Cu2O(100) with 5.6 bridging OH/nm² (model of native copper oxide), reaction BuSH → SBu* + H* (by S-H scission; BuSH = butanethiol), 1.43 nm² periodic slab model by r2SCAN+rVV10 => dTS(H–O) of the bond formed in the reaction 1.60 Å, dTS(S–Cu) of the bond formed in the reaction 2.20 Å, dTS(S–H) of the bond cleaved in the reaction 1.43 Å, lower bound on the magnitude of the imaginary vibrational frequency at the transition state 274 1/cm
baddeleyite-type hafnia, P_Hf defect, total magnetic moment 1 μB for q = 0 and 0 μB for q = -1 by HISS (remark: one charge is never the lowest (negative U); this method missed its lab check) => (0/1−) level relative to the valence band maximum 3.30 eV, (0/1−) level's depth below the conduction band minimum 3.28 eV
non-crystalline InGaZnO4 carrying 6.9 OH per nm² of surface, F atom (in ClF; bonded to Cl; accepting an H bond from O) of reacted ClF3 (split into ClF2O (with O from the slab, on In) and F (on In)), θ = 0.86 nm⁻² by r2SCAN ΔSCF on r2SCAN+rVV10 geometries (remark: not checked against measurements; one small patch, and a learned potential made the glass; the surface is metastable, as it has a lower form; other products may be lower) => initial-state part of the F 1s shift (relative to F bonded to Cl in gaseous ClF3, the mean over its unlike such atoms) -1.82 eV
C dangling bond (backed by three Si, a C adatom over a second-layer C) near the interface of SiO2 on the polar faces of 4H-SiC, in a-SiO2 0.4 Å from interface 1, the Si-face 4H-SiC(0001)/a-SiO2 interface by HISS (remark: one site in one model; one charge is only metastable; the same calculation in HSE06 missed its lab check) => (0/-1) charge transition level above the VBM of 4H-SiC 3.79 eV
gallium(III) nitride (GaN), B_N defect, q = +4, B displaced from the lattice site on relaxation, similar to a vacancy–interstitial complex by HSE06 (remark: from a small supercell, whose images affect the defect strongly) => distance r(B–N) to the nearest N (counting atoms neighbouring B or its initial position) 1.49 Å, B–N distance for the 2nd to 3rd nearest N atoms among the neighbors of B and of its initial site 1.50 Å, interatomic distance from B to each of its 3 nearest Ga among the neighbours of B and of its original site 2.26 Å, boron–gallium separation for the 4th to 5th nearest Ga atoms in the combined coordination environment of B and its original site 2.66 Å, 6th shortest B···Ga contact distance among Ga atoms adjacent to B or to its initial position 4.16 Å, 7th shortest B···Ga contact distance among Ga atoms adjacent to B or to its initial position 4.86 Å
α-quartz silicon dioxide, C_Si defect, charge -1, spin 1/2, about C1 symmetry, nucleus: O with 1 C at 1.36 Å and 1 Si at 1.63 Å, 1.36 Å from the atom with the most spin, the higher in isotropic coupling's size of 2 such by HSE06 (remark: this charge is never the stable one) => PAW-sphere p spin population of the atom 0.061 electrons
amorphous mixed oxide of indium, gallium and zinc in the atomic proportions 2:2:1, O atom (bonded to 2 In and 1 Ga; 2.70 Å from the defect) at interstitial H (charge -1; as H on metal; nearest metals In at 1.9 Å, In at 2.0 Å, In at 2.2 Å, Zn at 2.9 Å and Ga at 3.2 Å) by HSE06 on r2SCAN geometries (remark: such values missed their lab check; a learned potential made the glass; usually not the lowest form at this charge) => ¹⁷O quadrupole coupling constant (C_Q) 5.00 MHz
CHNH2 adsorbed on Ir(111) precovered with 9.7 F per nm², 1.03 nm² cell by r2SCAN+rVV10//rev-vdW-DF2 (remark: the same calculation in rev-vdW-DF2 missed its lab check on clean surfaces) => formation energy referenced to gas-phase CH4, NH3 and H2 -0.95 eV, change in adsorbate binding energy from the clean surface (positive = weakened, negative = strengthened) -1.14 eV
calcium-doped Hf0.5Zr0.5O2 in the polar Pca2_1 phase, Ca on 3.12% of cation sites with compensating V_O on 1.56% of O sites, (001) film, εxx = εyy = -1%, single SQS cell (Zr16Hf15CaO63) by r²SCAN (remark: not checked against measurements) => a lattice parameter 5.216 Å, cell parameter b 5.005 Å, lattice parameter c 5.131 Å
YIr2Si2 (space group P4/nmm), r2SCAN structure by r²SCAN => (ρ₀λ)_a, constant mean free path 11.9 ×10⁻¹⁶ Ω m², ρ₀λ product along c (constant mean free path approximation) 43.7 ×10⁻¹⁶ Ω m², ρλ product (constant mean free path, from the direction-averaged conductivity) 15.7 ×10⁻¹⁶ Ω m²
clean C54-TiSi2(001) surface, tricarbonyl(cycloheptatriene)molybdenum adsorbed, 1.57 nm² periodic slab model by r2SCAN+rVV10 (remark: a lower, reacted state exists; includes a rearrangement of the surface; the adsorbed molecule has a nearly broken bond; the slab has a lower form) => change in the cell's dipole moment on adsorption (positive if its positive end points outward) -0.05 e Å, work function change ΔΦ on adsorption 0.02 eV, shift in the adsorption energy due to zero-point vibrations -0.06 eV, harmonic-limit adsorption entropy at 250 °C, 1 bar -233 J/(mol K)
gas-phase dissociation Ni(iPr-amd)⁻ (rearranged) → Ni⁻ + iPr-amd, iPr-amd: N,N'-diisopropylacetamidinato by ωB97M-V//ωB97X-D3(BJ) (remark: not checked against measurements; spin-contaminated; lacks the spin-orbit correction) => ΔE_diss(0 K) 2.71 eV
reaction CoCl2(g) → Co(s) + Cl2(g) by ωB97M(2) with measured sublimation enthalpies (remark: the same calculation in ωB97M-V missed its lab check) => ΔHr at 298 K 1.14 eV
the Σ3 (33-1)/(1 1 13)[1-10] asymmetric tilt grain boundary in fcc Rh by GGA-PBEsol (remark: not checked against measurements; the cut leaves faces that lie above the crystal's plain ones) => ideal work of separation 4.87 J/m2
surface reaction SiClI2(a) → SiI2(a) + Cl(a) on the Si termination of TiSi(210) (unit cell axes b < c < a) by optB88-vdW//rev-vdW-DF2 (remark: the same calculation in rev-vdW-DF2 missed its lab check; only an estimate, as no saddle converged) => activation energy (Ea) relative to the adsorbed reactant state 0.00 eV
amorphous In-Ga-Zn oxide (In:Ga:Zn = 5:1:6), O atom (bonded to 1 In, 1 Ga and 2 Zn; 3.86 Å from the defect) at an O vacancy (charge +2; the missing O was bonded to 2 In and 2 Zn; nearest metals In at 2.2 Å, Zn at 2.2 Å, Zn at 2.2 Å, In at 2.3 Å and Zn at 3.6 Å) by HSE06 on r2SCAN geometries (remark: such values missed their lab check; a learned potential made the glass; includes a lasting rearrangement of the glass) => ¹⁷O quadrupole coupling constant (C_Q) 3.14 MHz